DFT results

compound & system & functional & remark & result \\
\hline
otherwise H-covered 4H-SiC(0001) & reaction SiCl3CH3(g) → SiCl2CH3* + Cl* (dissociative adsorption) at two neighbouring top atoms (bare Si and bare Si), 0.98 nm² cell & r2SCAN+rVV10 & a structure isn't fully relaxed & ΔZPE‡ (transition state minus adsorbed state) 0.00 eV \\
In-doped wurtzite GaN with In on 16.7% of cation sites & (0001) film, -2% epitaxial strain, one Ga$_{40}$In$_{8}$N$_{48}$ SQS supercell & r2SCAN+rVV10 & not checked against measurements & stiffened longitudinal acoustic velocity along c 7.91 km s⁻¹ \\
gaseous Rh(OMe)⁻ & anion of: methoxorhodium & ωB97M-V//ωB97X-D3(BJ) & a ground state's spin is unsure; spin-contaminated & lowest-energy spin multiplicity 2 \\
gaseous NbO2Cl & name: chlorodioxoniobium & ωB97M-V//ωB97X-D3(BJ) & - & Nb 4d character of the excess-electron orbital in the relaxed anion 54 %; Nb 5s character of the excess-electron orbital in the relaxed anion 29 %; O 2p character of the excess-electron orbital in the relaxed anion 10 %; fraction of the excess-electron orbital not spanned by the occupied free-atom shells at the anion equilibrium geometry 7 %; root-mean-square radius of the excess electron's orbital at the optimized anion geometry 1.6 Å \\